Compound & Symmetry & System & Method & Calculated minimum direct band gap [eV] \\
\hline
Ag1 Rb1 Te1 & P$\bar{6}$m2 & on the lattice of CsAgTe & HSE & 1.122 \\